First-principles data

compound, theory, energy from the start [eV]
"Si: silicon with 2 O and 1 S added, and 1 Si removed, in charge state +2, structure 6b3042", PBEsol, 0.55
"GaN: GaN with 3 N removed, in charge state +2, structure 4b7682", PBEsol, -0.16
"Al2O3: α-Al2O3 with 2 N added and 1 O removed, in charge state −2, structure 3e4474", r²SCAN, -0.11
"HfO2: monoclinic HfO2 with 1 O and 2 Ta added, and 2 Hf removed, in charge state +1, structure d567ca", PBEsol, -0.06
"SiO2: α-quartz with 1 N and 1 O added, structure b69cdb", PBEsol, -4.02
"Ru: the Ru(0001) surface with 1 F and 2 Ru added, structure 1f4048", PBEsol, -0.54
"MoS2: monolayer MoS2 with 3 O and 1 Si added, structure c11305", PBEsol, -0.31
"SiC: 4H-SiC with 1 Al and 2 C added, and 2 Si removed, in charge state −1, structure 0215f9", PBEsol, -4.41
"TiN: the TiN(001) surface with 1 Cl, 1 O and 1 H added, and 1 Ti removed, structure 17b119", PBEsol, 0.38
"BN: monolayer hexagonal BN with 2 C and 1 Si added, and 1 B and 1 N removed, structure 1cf736", PBEsol, -3.03